Computed values

silver tetrachloroaurate, neutral Cl vacancy defect (1-fold site) in a sheet, 36 atoms per supercell, pure elements as reference | HSE06 (remark: doubtful: a label or description may not fit the structure that was computed) | formation energy 1.30 eV
InGaAl8As4Sb6 in Pm | HSE06 (remark: doubtful: it includes the strain energy of another functional's geometry) | energy of mixing from InAl4As2Sb3 and GaAl4As2Sb3 in the R3m structure -0.085 meV/atom
La4PAsSb2 in P2/m, S substituting for Sb (site 2 of 2), 1 in 8 | r2SCAN | lattice constant a 7.708 Å | lattice constant b 4.448 Å | lattice constant c 7.757 Å | mean distance from the doped site to its 6 nearest neighbours 3.147 Å | change in volume per atom -1.853 %
BaCu2Te2 (barium copper telluride) in Pnma, Sb dopant on a Te site (site 1 of 2), 1/16 substitution | r²SCAN+D3(BJ) | calculated widest gap near the Fermi level 0.669 eV | calculated gap between filled and empty levels 0.000 eV
RuIrCo4 intermetallic in Amm2, (010)-oriented surface, film thickness 5.2 Å | HSE06 (remark: doubtful: it includes the strain energy of another functional's geometry) | surface energy 2.09 J/m²
ordered Ba0.5Ca0.5 in P4/nmm, (100)-oriented surface, film thickness 9.3 Å | r2SCAN | surface energy 0.41 J/m²
SnPb5SeTe2S3 in Pm | HSE06 | density 7.108 g/cm³ | mean distance to the nearest neighbour 2.863 Å | lattice constant a 7.905 Å | lattice constant b 4.333 Å | lattice constant c 10.82 Å | β of the conventional cell 91.71 °
Zn3SSeTe in Imm2, (100)-oriented surface, film thickness 8.1 Å | r2SCAN | mean distance to the nearest neighbour 2.386 Å | distance between the film's outermost nuclei 6.521 Å | shortest distance between two atoms 2.282 Å
TaVCrC2 (tantalum vanadium chromium carbide) in R3m, (11-20)-oriented surface, film thickness 4.5 Å | PET-OMat-S (machine-learned potential) | surface energy 2.99 J/m²
ordered Mg0.75Zn0.25Ga in P-1, neutral Ga-on-Zn antisite, 32-atom host supercell | vdW-DF2 | density of states within about 0.4 eV of the Fermi level 0.368 states/eV per atom
BaSr3Sb2O in I4mm, Cl dopant on an O site, 1/5 substitution | r2SCAN | calculated widest gap near the Fermi level 1.208 eV | calculated gap between filled and empty levels 0.000 eV
FeCo6Ga3 intermetallic in P2_1/m, (010)-oriented surface, film thickness 4.0 Å | HSE06 | calculated band gap 0.00 eV